1. AlGaO₃ (No. 148): PBEsol energy of formation -2.55 eV per atom
2. InGaAl2S6 (P-3m1): PBEsol density 3.648 g/cm³, mean distance to the nearest neighbour 2.396 Å, lattice constant a 3.879 Å, lattice constant c 15.05 Å, mean distance from the S site to its first shell of neighbours 2.412 Å
3. K2SnBr6 (P21/c), -1.5% biaxial strain in the (001) plane, other dimensions held: r2SCAN mean electron mass 0.62 electron masses
4. Mo2SSeTe2 (P3m1), +1.5% biaxial strain in the (0001) plane: SevenNet-0+D3(BJ) (machine-learned potential) energy relative to the unstrained cell 5.720 meV/atom, mean in-plane stress, positive in tension 2.799 GPa
5. CuAu-ordered Al₀.₅In₀.₅As: PET-OMAD-S (machine-learned potential) volume 25.4 Å³ per atom
6. cubic perovskite calcium hafnate (No. 221): PBE volume 13.8 Å³ per atom
7. HfZrTi2O8 (Pmmm), -1% biaxial strain in the (001) plane: r2SCAN (remark: doubtful) mean electron mass 1.06 electron masses
8. Cd2GeSiN4 (P21): HSE06@PBE computed band gap 2.55 eV